DFT results

r²SCAN for the defects, against the other code's G0W0 band edges gives Ba3TiO5 (space group P4/ncc) a n-type doping limit below G0W0's conduction-band bottom of 0.19 eV.